First-principles data

Br5Cs2PbRb (space group Immm, No. 71) by r2SCAN shifted to the HSE06 gap with spin–orbit coupling => refractive index at 589 nm for light polarized along a 2.08, refractive index n along [010] at λ = 589 nm 1.85, refractive index at 589 nm for light polarized along c 1.87
Ca2O7U2 (space group P-1, No. 2) by r2SCAN+U shifted to the HSE06 gap => refractive index at 31° from [001] at a wavelength of 589 nm 1.97, refractive index at 589 nm in a direction 31° from the b axis 1.98, n(589 nm) for E ⊥ bc 2.11
AgBr5Tc (space group C2/c, No. 15) by r2SCAN+rVV10 shifted to the HSE06 gap => refractive index at 589 nm nearly normal to the ab plane 2.98, refractive index at 589 nm in a direction 4° from the b axis 3.25, n (λ = 589 nm, E at 7° to a) 3.21
calcium difluoride (space group P4_2/mnm, No. 136) by r2SCAN shifted to the HSE06 gap => refractive index perpendicular to the c axis at 589 nm 1.41, refractive index at 589 nm for light polarized along c 1.43 [experiment: CaF2 (Fm-3m): refractive index 1.43 (typical value); CaF2 (fluorite, Fm-3m): refractive index 1.4339 (at 589 nm)]
Ba3FeS6U (space group R-3c, No. 167) by r2SCAN+rVV10 shifted to the HSE06 gap => refractive index perpendicular to the c axis at 589 nm 2.38, refractive index at 589 nm for light polarized along c 2.69
Cd2CrF8Li (space group Cmmm, No. 65) by r2SCAN+U shifted to the HSE06 gap => refractive index at 589 nm for light polarized along a 1.51, refractive index n along [010] at λ = 589 nm 1.52, refractive index at 589 nm for light polarized along c 1.54
CaGe2O7Zr (space group C2, No. 5) by r2SCAN shifted to the HSE06 gap => refractive index at 14° from [001] at a wavelength of 589 nm 1.80, refractive index n along [010] at λ = 589 nm 1.83, n (λ = 589 nm, E at 26° to a) 1.83
Ag2NpS5Sr2 (space group C2/m, No. 12) by r2SCAN shifted to the HSE06 gap => n (λ = 589 nm, E at 21° to a) 2.63, refractive index n along [010] at λ = 589 nm 2.68, refractive index at 52° from [001] at a wavelength of 589 nm 2.89
MnC10O2N8H8 (space group P-1, No. 2) by r2SCAN+rVV10 shifted to the HSE06 gap => n (λ = 589 nm, E at 36° to a) 1.58, refractive index at 589 nm in a direction 39° from the b axis 1.82, refractive index at 32° from [001] at a wavelength of 589 nm 2.69
CoO9Sr3Ti2 (space group P-3m1, No. 164) by r2SCAN+U shifted to the HSE06 gap => refractive index perpendicular to the c axis at 589 nm 2.70, refractive index at 589 nm for light polarized along c 2.69
Cu2LaO4 (space group I4_1/a, No. 88) by r2SCAN shifted to the HSE06 gap => refractive index perpendicular to the c axis at 589 nm 2.57, refractive index at 589 nm for light polarized along c 3.53
Br6NaRbU (space group P-31c, No. 163) by r2SCAN+U shifted to the HSE06 gap => refractive index perpendicular to the c axis at 589 nm 1.72, refractive index at 589 nm for light polarized along c 1.71
AuF5Rh (space group C2/c, No. 15) by r2SCAN shifted to the HSE06 gap => refractive index at 34° from [001] at a wavelength of 589 nm 2.02, n (λ = 589 nm, E at 47° to a) 2.69, refractive index n along [010] at λ = 589 nm 2.78
lanthanum(III) selenate (space group C2/c, No. 15) by r2SCAN shifted to the HSE06 gap => refractive index at 4° from [001] at a wavelength of 589 nm 1.72, refractive index n along [010] at λ = 589 nm 1.74, index of refraction at 589 nm approximately perpendicular to the bc-plane 1.75
Sr4GeP4 (space group P42/nmc) by r2SCAN+rVV10 shifted to the HSE06 gap => refractive index perpendicular to the c axis at 589 nm 3.42, refractive index at 589 nm for light polarized along c 3.22
CuS3Sn2Te (space group R-3m, No. 166) by r2SCAN+rVV10 shifted to the HSE06 gap => refractive index perpendicular to the c axis at 589 nm 3.35, refractive index at 589 nm for light polarized along c 3.50
Bi2PmS6Tl3 (space group C2/m, No. 12) by r2SCAN+rVV10 shifted to the HSE06 gap => n (λ = 589 nm, E at 49° to a) 3.82, refractive index n along [010] at λ = 589 nm 3.83, refractive index at 31° from [001] at a wavelength of 589 nm 3.86
gadolinium chromate(V) (space group I4_122, No. 98) by r2SCAN+U shifted to the HSE06 gap => refractive index perpendicular to the c axis at 589 nm 2.51, refractive index at 589 nm for light polarized along c 2.65
FrNiBr3 (space group P63/mmc) by r2SCAN+U+rVV10 shifted to the HSE06 gap => refractive index perpendicular to the c axis at 589 nm 1.94, refractive index at 589 nm for light polarized along c 1.97
calcium tellurate (space group Pbcn, No. 60) by r2SCAN shifted to the HSE06 gap => refractive index at 589 nm for light polarized along a 1.79, refractive index n along [010] at λ = 589 nm 1.85, refractive index at 589 nm for light polarized along c 1.84
Sr2CrTiO6 (space group C2/m) by r2SCAN+U shifted to the HSE06 gap => index of refraction at 589 nm approximately perpendicular to the bc-plane 2.30, refractive index at 5° from [001] at a wavelength of 589 nm 2.51, refractive index n along [010] at λ = 589 nm 2.52
KTlAl2Cl8 (space group R-3) by r2SCAN shifted to the HSE06 gap with spin–orbit coupling => refractive index perpendicular to the c axis at 589 nm 1.71, refractive index at 589 nm for light polarized along c 1.72
AlBi2ClS4 (space group C2/m, No. 12) by r2SCAN shifted to the HSE06 gap with spin–orbit coupling => refractive index at 589 nm nearly normal to the ab plane 3.21, n (λ = 589 nm, E at 7° to a) 3.44, refractive index n along [010] at λ = 589 nm 3.55
orthorhombic perovskite CoF3Na by r2SCAN+U shifted to the HSE06 gap => refractive index at 589 nm for light polarized along a 1.48, refractive index n along [010] at λ = 589 nm 1.47, refractive index at 589 nm for light polarized along c 1.48 [experiment: refractive index 1.455 (at 589 nm)]